## monoclinic HfSi₂₄Ta₁₁ (C2), (100)-oriented surface
DFT (r2SCAN) results
vacuum work function: 3.96 eV

## orthorhombic Co₂InY₆ (Immm), (110)-oriented surface
DFT (r2SCAN) results
vacuum work function: 3.51 eV

## orthorhombic AlNd₂Ni₂ (Immm), (001)-oriented surface, non-spin-polarized
DFT (r2SCAN) results
vacuum work function: 2.24 eV

## tetragonal Be₄V (I4/mmm), (116)-oriented surface
DFT (r2SCAN) results
vacuum work function: 4.41 eV

## PrSnGe (Cmcm), (150) surface
r2SCAN+rVV10 results
vacuum work function: 3.80 eV

## orthorhombic Hf₄N₂Ni (Cmcm), (130)-oriented surface, non-spin-polarized
DFT (r2SCAN) results
vacuum work function: 3.76 eV

## tetragonal AsPd₈Sn₂ (P4/mmm), (113)-oriented surface
DFT (LDA) results
vacuum work function: 5.07 eV

## ScNi2 (Fd-3m), (210) surface, no spin
DFT (r2SCAN) results
vacuum work function: 3.83 eV

## Pd2PtCd (Cmmm), (021) surface
DFT (r2SCAN) results
vacuum work function: 4.88 eV